{"compound": "SrLaNiFeO6", "space_group": "R3", "method": "r2SCAN", "theoretical density [g/cc]": 6.46, "energy above the convex hull of competing phases [meV/atom]": 0, "E_coh [eV per atom]": 5.60, "total density of states (TDOS) at EF [per eV per atom]": 0.02}